Nb$_2$O$_2$Br$_3$Cl [P1]; r2SCAN+D4; density 4.48 g/cm³; energy above competing phases 4 meV/atom
cesium sodium palladium carbide (CsNaPdC$_2$) [Pmm2]; r²SCAN; volume 26.3 Å³/atom
cesium indium fluoride (CsInF$_3$) [Fm-3m]; r2SCAN+rVV10; volume 20.2 Å³/atom
(PCl4)(SeCl5) [P4/nmm]; HSE; calculated band gap 1.53 eV